Crystal; Space group; System; Functional; Remark; Result; experiment
Ta4NbWC2N4; Imm2; -; DFT-PBE; -; "crystallographic density Dx 12.85 g/cm³; mean nearest-neighbour (NN) spacing 2.086 Å; lattice constant a 5.832 Å; b lattice parameter 9.201 Å; cell length c 5.206 Å; mean bond length at the Nb site for 3-fold coordination 2.060 Å"; -
Ti3Sn(111) surface; Pm-3m; 9.6 Å film; revPBE; -; DOS near EF (about ±0.2 eV) 1.450 states/eV per atom; -
ordered In0.5Ga0.5ScO3; R3; -; DFT (LDA); doubtful: it includes the strain energy of another functional's geometry; heat of formation -2.90 eV atom⁻¹; -
Al2NP(11-20) surface; P3m1; 3.5 Å film; DFT-HSE06; -; electron affinity 2.70 eV; -
ordered AlP0.5As0.5(100) surface; P-4m2; 13.9 Å film; DFT-PBE; -; E_surf 0.80 J m-2; -
cadmium thiogallate (CdGa2S4); -; Br_S defect, 1 in 20; PBEsol+D3; -; "theoretical largest energy gap near the Fermi level 2.194 eV; theoretical occupied-unoccupied gap 0.000 eV"; undoped CdGa2S4 (defect chalcopyrite, I-4): band gap = 3.44 eV (298 K)
Sc5InO9; Cm; -; SevenNet-0 (machine-learned potential); -; heat of formation -3.18 eV atom⁻¹; -
FeSb2; Pnnm; (010) surface, 9.6 Å film; DFT-PBEsol; doubtful; DOS near EF (about ±0.2 eV) 0.841 states/eV per atom; -